Calculated properties

r²SCAN+rVV10 predicts that the reaction Hf(OtBu)4 → Hf(OtBu)3* + OtBu* (Hf(OtBu)4 = tetrakis(tert-butoxo)hafnium) on pristine Mo(110) (A = 1.54 nm² per cell) has a dTS(Hf–O) of the bond cleaved in the reaction of 3.28 Å, a lower limit of the transition-state imaginary frequency of 104 1/cm and a zero-point energy correction to the transition-state energy relative to the separated reactants of -0.09 eV.
r²SCAN+rVV10 on rescaled r²SCAN geometries gives interstitial H (H_i) in AlTi2N in P63/mmc, No. 194 (a further low-energy configuration, hydrogen surrounded by 3 titanium, 3 aluminum and 1 nitrogen atoms, 2.03 Å off the nearest undisplaced titanium position) (remark: not checked against measurements) an energy above the r2SCAN ground-state configuration (H coordinated by 1 Al and 3 Ti, ZPE not included) of 0.02 eV.
ωB97M-V//ωB97X-D3(BJ) gives gaseous TiCl4(NMe3) (name: tetrachloro(trimethylamine)titanium) (remark: not checked against measurements; far from the other functionals) an electron affinity E(optimized neutral) − E(optimized anion) of 2.89 eV and a VDE of the anion of 3.29 eV.
RPBE on rescaled rev-vdW-DF2 geometries gives C in place of one Co atom 0.2 Å below the Al/Co-terminated CoAl(110) surface (C relaxes off the site) (remark: the same calculation in rev-vdW-DF2 missed its lab check on pure metals) a formation energy of substitutional C from gaseous CH4, yielding 2 H2(g) and ferromagnetic bulk Co of 3.60 eV and a segregation energy relative to the equivalent site 4.1 Å below the surface (negative if this site is favored) of -1.94 eV.
r²SCAN-D4//PBE0-D3(BJ) gives the gas-phase reaction Zn(OEt)2 → ZnH(OEt) + MeCHO (remark: not checked against measurements) a ΔH(298 K) of reaction of 82.5 kJ mol⁻¹.
rev-vdW-DF2 gives the reaction Ru(C2H5)Cp(CO)2(g) + 5 NH3(g) → Ru(s) + C2H4(g) + 5 HCN(g) + 2 CO(g) + 8 H2(g) (remark: this method missed its lab check, putting depositions too far uphill) an electronic contribution to the reaction energy of 12.71 eV, a ΔG_rxn (200 °C, each gas at 1 bar) of 4.13 eV, a ΔG_rxn (300 °C, each gas at 1 bar) of 2.76 eV and a ΔG_rxn (400 °C, each gas at 1 bar) of 1.38 eV.
HSE06 on r²SCAN geometries gives an O atom (bonded to 2 In, 1 Ga and 1 Zn at 1.90 to 2.32 Å) in amorphous In-Ga-Zn oxide (In:Ga:Zn = 2:1:1) (defect-free, quenched sample 2) (remark: such values missed their lab check; a learned potential made the glass) a ¹⁷O C_Q of -2.21 MHz.
r²SCAN+rVV10 gives K on Sn's site in alpha-SnO in P4/nmm a distance between K and its nearest neighbor O in the -1 charge state of 2.57 Å and an off-center displacement of K (charge state -1) of 0.28 Å.
r²SCAN+rVV10 predicts that tetragonal (P42/nmc) HfO2:Al with Al at a cation-site fraction of 6.25% and compensating V_O at an O-site fraction of 1.56% (in-plane lattice fixed to the polar phase's (001) plane at 0% biaxial strain, most stable orientation of this phase, one Hf30Al2O63 special quasirandom structure) (remark: not checked against measurements; the tetragonal cell is distorted, and is tetragonal only on average) has a smallest of the three pseudocubic lattice parameters of 4.998 Å, an intermediate pseudocubic lattice parameter of 5.053 Å and a longest pseudocubic lattice parameter of 5.223 Å.
ωB97X-D3(BJ) gives the gas-phase silylation ZrCl4 + SiH4 → Zr(SiH3)Cl3 + HCl a ΔS of reaction at 1 bar and 298 K of 24.2 J/(mol K) and a ΔZPE of reaction of -4.8 kJ mol⁻¹.
r²SCAN-D4//ωB97X-D3(BJ) predicts that gaseous SnH2(NCMe) (name: (acetonitrile)dihydridotin) (remark: not checked against measurements) has a VIE of 7.43 eV, an adiabatic ionization energy (AIE) of 6.94 eV, an adiabatic electron affinity (anion is a weakly bound complex of fragments) of 1.14 eV and a vertical detachment energy (VDE) of the anion as a loosely bound fragment complex of 1.79 eV.
r2SCAN gives the Cu-Al pair (Cu_i–Al_Si) in alpha-quartz SiO2 in P3221, No. 154 (charge 0, C1 symmetry, atom: the defect's Al, with 4 O as neighbours) a largest principal self-force constant with all other atoms frozen of 40.0 eV/Å², an on-site IFC (intermediate axis, other atoms fixed) of 30.5 eV/Å² and a smallest eigenvalue of the on-site force-constant matrix with all other atoms held fixed of 21.3 eV/Å².
r²SCAN+rVV10 with HSE06 band edges predicts that an As substitutional on Hf (As_Hf) in CdI2-type HfS2 (remark: a further charge may be stable; this method missed its lab check) has a most positive stable charge of 0.00 e and a lower end of the stable charge-state range of -1 e.
B2GP-PLYP-D3(BJ)//ωB97X-D3(BJ) gives dissociative electron capture by gaseous HfOI to give HfI⁻ and atomic oxygen (remark: not checked against measurements) a 0 K thermochemical threshold energy of 7.02 eV.
PBEsol on r²SCAN geometries predicts that Ti diffusion via vacancies in W in Im-3m, No. 229 (on the W sublattice, in a pair with one W vacancy) (remark: the same calculation in r2SCAN missed its lab check on differences between solutes) has a Q with thermal equilibrium vacancies of 5.33 eV and an Ea for diffusion at constant cv of 1.92 eV.
r²SCAN+rVV10//rev-vdW-DF2 predicts that the reaction 2 Ni(EtCp)2(g) + 4 SiHCl3(g) → Ni2Si(s) + 4 EtCpH(g) + 3 SiCl4(g) (EtCpH: 1-ethylcyclopentadiene) (remark: this method missed its lab check, putting depositions too far uphill) has an electronic contribution to the reaction energy of -2.76 eV, a ΔG_rxn (200 °C, each gas at 1 bar) of -3.04 eV, a ΔG_rxn (300 °C, each gas at 1 bar) of -3.13 eV and a ΔG_rxn (400 °C, each gas at 1 bar) of -3.22 eV.